Computed values

With SevenNet-0 (machine-learned potential), we obtain for Al substituting for Sc in ScAgZrSe4 (Imma) (1 in 4) a substitution energy of 2.15 eV. With PBEsol, we obtain for Au on the Zn site (Au_Zn) in BaZnGe3 (I4mm) (site fraction 1/5) a substitution energy of -0.72 eV. Calculations on Cd on the Pd site (Cd_Pd) (next to 4 Ag and 8 Pd) in Pd3Ag (Cmmm) (site fraction 1/27) with PBEsol yield a substitution energy of -1.01 eV. Calculations on Zn on the Al site (Zn_Al) (next to 12 Al) in AgCu2Al4 (R-3m) (site fraction 1/16) with HSE06 yield a substitution energy of 0.10 eV. Calculations on P on the C site (P_C) (next to 2 Ta and 4 Ti) in ordered TiTa0.5Nb0.5C2 (Pmmm) (site fraction 1/16) with OFR2 (remark: doubtful: it includes the strain energy of another functional's geometry) yield a substitution energy of 1.34 eV. With HSE06+D3(BJ), we obtain for Bi on the Mo site (Bi_Mo) in W2TiMoS8 (P3m1) (site fraction 1/4) (remark: doubtful: it includes the strain energy of another functional's geometry) a substitution energy of 6.91 eV. Calculations on Sb on the Sn site (Sb_Sn) in Cs2SnHgBr6 (Fm-3m) (site fraction 1/4) with r2SCAN (remark: doubtful: the k-mesh, or the interpolation on it, may be too coarse) yield a substitution energy of 0.46 eV. With SCAN, we obtain for Bi substituting for Zn in Mg2ZnO3 (P4/mmm) (1 in 8) (remark: doubtful: it includes the strain energy of another functional's geometry) a substitution energy of 6.22 eV. With r2SCAN, we obtain for Cd substituting for In (site 2 of 4) in In4GaAlSb6 (C2) (1 in 12) (remark: doubtful: the cells may differ in a second way, such as a distortion that only some of them made, so their differences needn't come from the stated change) a substitution energy of 0.04 eV. With TPSS, we obtain for Te on the P site (Te_P) in Al4N3P (P3m1) (site fraction 1/4) (remark: doubtful: it includes the strain energy of another functional's geometry) a substitution energy of 2.15 eV. With r2SCAN+SOC, we obtain for Tl on the In site (Tl_In) in Mg6InSn (P4/mmm) (site fraction 1/8) (remark: doubtful: it includes the strain energy of another functional's geometry) a substitution energy of 0.17 eV. Calculations on P substituting for Te (site 3 of 4) in MgZn6S3Te4 (Cm) (1 in 12) with r2SCAN (remark: doubtful) yield a substitution energy of 1.13 eV.